Computed values

We ran LDA on Fe2Co4ZnSi in P4/mmm (1 + 1 superlattice) and found that its magnetic moment per atom is 1.21 μB/atom.
When GaFeRuCr in F-43m is calculated with optB86b-vdW, the magnetic moment per atom is 0.26 μB/atom.
We ran HISS on Sn2Co2Cu2AuAg in Pmmm (superlattice, 2/2 stacking) (remark: doubtful: the cell isn't fully relaxed) and found that its magnetic moment per atom is 0.51 μB/atom.
When InNiCoCd in F-43m is calculated with HISS (remark: not the ground state), the magnetic moment per atom is 0.45 μB/atom.
We ran GGA-PBEsol on Al2IrCo in P4/mmm (superlattice, 2/2 stacking) and found that its magnetic moment per atom is 0.05 μB/atom.
When Zn3CuTi2 in R-3m is calculated with LDA, the magnetic moment per atom is 0.38 μB/atom.
When FePtMn2Co2Ni2 in Amm2 (1 + 1 superlattice) is calculated with TM, the magnetic moment per atom is 1.56 μB/atom.
When TmCsO2 in R-3m is calculated with OFR2, the magnetic moment per atom is 0.50 μB/atom.
We ran r²SCAN on TiCr2Te2Se2 in P21/m (superlattice, 2/2 stacking) and found that its magnetic moment per atom is 1.14 μB/atom.
We ran r²SCAN on AuNi2 in P-3m1 and found that its magnetic moment per atom is 0.48 μB/atom.
We ran rMS-RPBEl on TmNaS2 in R-3m and found that its magnetic moment per atom is 0.50 μB/atom.
When LaAmI6 in P-3 (2 + 2 superlattice) is calculated with HSE, the magnetic moment per atom is 0.75 μB/atom.
We ran r²SCAN on NbFeCo4 in F-43m and found that its magnetic moment per atom is 1.36 μB/atom.
We ran r²SCAN on a 2D form of Ga2Mn2Se5 (two stacked monolayers, same orientation, selenium above deeper-lying selenium) and found that its magnetic moment per atom is 1.11 μB/atom.
When 1T-VTe2 in P-3m1 is calculated with rev-vdW-DF2, the magnetic moment per atom is 0.25 μB/atom.
When ZnFe2Si in P4/mmm is calculated with MS1, the magnetic moment per atom is 0.26 μB/atom.
When VGeO2 in R-3m is calculated with r²SCAN, the magnetic moment per atom is 0.46 μB/atom.
As measured, FeNi4 (fcc, Fm-3m) has a saturation moment per atom of 1 μB (0 K). We ran GGA-PBEsol on FeNi4 in I4/m and found that its magnetic moment per atom is 1.01 μB/atom.
We ran PBEsol+SOC on GaMnSm in P4/nmm and found that its magnetic moment per atom is 2.90 μB/atom.
When Cu3Ni4Mn in P4/mmm is calculated with LDA, the magnetic moment per atom is 0.38 μB/atom.
We ran TASK on Yb2Eu2Bi2O in I4/mmm (1 + 1 superlattice) (remark: 4f moments left out) and found that its magnetic moment per atom is 2.00 μB/atom.
When NiPdFe3Co in Pm is calculated with GGA-PBEsol, the magnetic moment per atom is 1.74 μB/atom.
When Cu3CoMg4 in P4/mmm is calculated with r²SCAN, the magnetic moment per atom is 0.15 μB/atom.
We ran r²SCAN on GaLiCo4Ge2 in P4/nmm (superlattice, 2/2 stacking) and found that its magnetic moment per atom is 0.14 μB/atom.